Computed values

At the DFT-LDA level, InGaP2 [P3m1] (-0.75% uniaxial strain along [1-100]) shows a cell volume per atom of 22.1 Å³ per atom.